DFT results

Formula  System  Theory  Result
gaseous C5Me5  name: pentamethylcyclopentadienyl radical  ωB97X-D3(BJ)  lowest Hirshfeld spin population on one C atom that bears no H -0.02; highest Hirshfeld spin population on one C atom that bears no H 0.39
gaseous CF3COMe⁺  doublet, cation of: 1,1,1-trifluoroacetone  ωB97X-D3(BJ)  lowest Hirshfeld spin population on one C atom that bears no H 0.09; highest Hirshfeld spin population on one C atom that bears no H 0.23; integrated spin density on the O atom (Hirshfeld partitioning) 0.37; minimum Hirshfeld atomic spin population ρs(F) 0.06; maximum Hirshfeld net spin (α − β) at any one fluorine centre 0.08